Calculated properties

Compound & Symmetry & Method & net spin moment [μB per atom] \\
\hline
Ti$_{4}$MnN$_{2}$ & Cmcm & r²SCAN & 0.00 \\
NbMnRu2 & P4/mmm & r²SCAN & 1.00 \\
FeNiIr$_{6}$ & P4/mmm & r²SCAN & 0.28 \\
Sc$_{6}$CrS$_{8}$ & I4/mmm & r²SCAN & 0.26 \\
Sr2MgNpO6 & P21/c & r²SCAN+U & 0.00 \\
Ti$_{6}$MoFe$_{5}$ & Cmmm & r²SCAN & 0.22 \\
Ti$_{2}$FePdSb$_{2}$ & I$\bar{4}$2d & r²SCAN & 0.00 \\
Li$_{2}$CoMn(PO$_{4}$)$_{2}$ & P2$_{1}$/m & r²SCAN+U & 0.00 \\
YTiP & Pnma & r²SCAN & 0.00 \\
LiCuPuS$_{3}$ & P2$_{1}$/m & r²SCAN & 0.67 \\
Cr2Co3Ir3 & Amm2 & r²SCAN & 0.17 \\
RuPt & P4/nmm & r²SCAN & 0.00 \\
cubic double perovskite Ba$_{2}$YIrO$_{6}$ & - & r²SCAN & 0.20 \\
La$_{2}$CoSi$_{3}$ & P6/mmm & r²SCAN & 0.00 \\
Rb$_{2}$ZnF$_{6}$ & Fm$\bar{3}$m & r²SCAN & 0.00 \\
Na$_{3}$Sr$_{2}$RuO$_{6}$ & C2/m & r²SCAN & 0.00 \\
C$_{4}$H$_{12}$Cu$_{2}$F$_{4}$N$_{2}$O$_{4}$ & C2/c & r²SCAN+rVV10 & 0.00 \\
Nb$_{2}$NiSe$_{4}$ & C2/m & r²SCAN & 0.00 \\
FeSb$_{2}$ & Pnnm & r²SCAN & 0.14 \\
MnAl2Cl8 & C2/c & r²SCAN+U+rVV10 & 0.00 \\
Co5Cu & Amm2 & r²SCAN & 1.49 \\
Mg$_{14}$ZnNiO$_{16}$ & Pmmm & r²SCAN+U & 0.00 \\
ScCrZn4 & F-43m & r²SCAN & 0.50 \\
MnRh$_{2}$Te$_{2}$Se$_{2}$ & C2/m & r²SCAN & 0.00 \\
CeNiPuO$_{6}$ & P$\bar{3}$1c & r²SCAN+U & 0.00 \\
ZrTi4Ir & C2/m & r²SCAN & 0.00 \\
La2MgCo2 & Immm & r²SCAN & 0.00 \\
NaSrRu$_{2}$O$_{8}$ & I$\bar{4}$ & r²SCAN & 0.25 \\
KPuVCl6 & P-31c & r²SCAN+U+rVV10 & 0.89 \\
Co2 F6 Na1 & C2/m, no. 12 & r²SCAN+U & 0.78 \\
Tl2Ba2CuO6 & I4/mmm & r²SCAN+U & 0.00 \\
Fe$_{4}$Nb$_{2}$O$_{9}$ & Cc & r²SCAN+U & 0.00 \\